Calculated properties

1. OH-terminated α-cristobalite SiO2(101) with 4.9 single Si-OH groups per nm², band of the Si-O stretch of OH bonded to Si (mixed with the motion of the slab's own bonds; one mode per cell) at the reacting site before the step O-HfCl3* + H → O-HfCl2* + HCl (earlier: HfCl4 binds at O-H and loses Cl as HCl), A_cell = 1.6 nm²: r2SCAN+rVV10 (remark: such values missed their lab check in r2SCAN+rVV10) harmonic wavenumber 929 cm-1, harmonic frequency with H replaced by D 909 cm-1